Formula	Method	Remark	Reaction energy (each species adsorbed separately) [eV]
conversion of adsorbed CH3NC(CH3)NCH2 and adsorbed oxygen into adsorbed CH3NC(CH3)NCH and adsorbed OH on Ru(0001)	r2SCAN+rVV10//rev-vdW-DF2	not checked against measurements	0.58